First-principles data

According to r²SCAN+rVV10, ZrSe2S in P21/m has a volume of 22.8 Å³/atom.
According to r²SCAN+rVV10, the magnesium gallium selenide MgGa2Se4 in P-3m1, no. 164 has a density of 4.74 g/cm³, an energy above competing phases of 9 meV/atom and a cohesive energy of 3.59 eV/atom.
At the an independent-particle absorption spectrum (r²SCAN, shifted to HSE06's gap) level, the rubidium beryllium fluoride RbBe2F5 in C2, no. 5 (gap: HSE06, wavelength: 589, thickness: 500) shows a Abbe number of 131.5.
At the r2SCAN level, ordered NaAsSe0.5S1.5 in P1, no. 1 shows a volume of 24.4 Å³/atom.